compound  system  theory  remark  result
electron-impact ion-pair formation from gas-phase AlH(AsH3) giving Al(AsH3)⁺ and H⁻  -  B2GP-PLYP-D3(BJ)//ωB97X-D3(BJ)  not checked against measurements; the neutral has a lower form  thermochemical threshold energy at 0 K 7.74 eV
Si dangling bond (three O back bonds) near the SiO2/Si(001) interface (model 4)  3.3 Å into the amorphous SiO2 from interface 1, total charge 0, reaction: Si• + H2 → Si-H + H  r²SCAN + transition-state theory with a kT/h prefactor  one path at one site in one model; the same calculation in HSE06 missed its lab check  log10 of the zero-point-corrected forward rate per second (at 125 °C) 7.8; log10 of the zero-point-corrected forward rate per second (at 400 °C) 10.1
amorphous SiO2 surface with OH at an areal density of 4.1 nm⁻²  C atom (in C3H8HfN; bonded to 3 H and N) of the adsorbed product of the step O-H* + (O)2Hf(NEtMe)2* → (O)3Hf(NEtMe)* + HNEtMe (earlier: Hf(NEtMe)4 binds at O-H and loses NEtMe as HNEtMe, then the grafted group loses NEtMe as HNEtMe to another O-H), adsorbed at a surface density of 0.69 × 10¹⁴ per cm²  PBEsol ΔSCF on r²SCAN+rVV10 geometries  its lab check passed, but had no case like this; one small patch, and a learned potential made the glass; the surface is metastable, as it has a lower form; the product may have lower forms  core-level C 1s binding energy (from the vacuum level of the adsorbate-free surface, calibrated to one measured line) 291.28 eV
amorphous In-Ga-Zn oxide (In:Ga:Zn = 1:1:4)  Zn atom (bonded to 4 O; 1.82 Å from the defect) at an O vacancy (charge +2; the missing O was bonded to 1 Ga and 3 Zn; nearest metals Zn at 1.8 Å, Zn at 2.3 Å, Zn at 2.3 Å, Ga at 2.3 Å and Ga at 3.2 Å)  HSE06 on r²SCAN geometries  such values missed their lab check; a learned potential made the glass; includes a lasting rearrangement of the glass  quadrupole coupling C_Q of ⁶⁷Zn -16.0 MHz
the reaction SiH2I2* → SiHI2* + H* on Si-terminated HfSi(210) (axes b < c < a)  -  harmonic transition-state theory on RPBE//rev-vdW-DF2  it probably has a faster way to split  log10 of the forward rate constant in s⁻¹ (200 °C) 11.5; log10 of the forward rate constant in s⁻¹ (300 °C) 11.8; log10 of the forward rate constant in s⁻¹ (400 °C) 12.0; log10 of the reaction probability per collision from the gas (300 °C) 0.0
a-Si3N4 with an areal density of 4.3 per nm² for NH2 and 4.3 per nm² for NH  reaction N-H* + HfCp(NMe2)3 → N-Hf(C5H5)(NMe2)2* + HNMe2 (HfCp(NMe2)3 = (cyclopentadienyl)tris(dimethylamido)hafnium) at a full inhibitor layer of methanesulfonic acid (bound by MeSO3H + NH2* → CH3SO3* + NH3; 3.4 per nm²), less one molecule per cell,, in-plane cell area 1.16 nm², pressure of the gas 10 Pa  transition-state theory on ωB97M-V//r²SCAN+rVV10  not checked against measurements; its edge-sharing tetrahedra may be unusually reactive; no saddle was found; one patch of a glass that a learned potential made; the products lie above the transition state; the slab has a lower form; with estimated vibrations  log10 of the reaction probability per collision (250 °C) -17.5
reaction Ru(EtCp)2* → Ru(cyclo[C(CHCH3)CHCHCHCH])(EtCp)* + H* on Ru(0001) precovered with 7.5 O per nm²  in-plane cell area 1.59 nm²  RPBE//rev-vdW-DF2  the barrier may be too high, as the path starts above the reactants' lowest state; the reactant is unbound in this method, so this means little  activation barrier from the adsorbed reactant 1.00 eV
bare Mo(110)  ordered monolayer of the amine C6H7N (R-NH2 → RNH2*, R = phenyl), 3.58 molecules per nm², 1 per cell  rev-vdW-DF2  not checked against measurements  reaction energy per molecule (from the uncoated surface and the gas, negative if favourable) -1.52 eV; reaction energy per area (from the uncoated surface and the gas, negative if favourable) -5.4 eV/nm²; work function of the uncoated surface 4.85 eV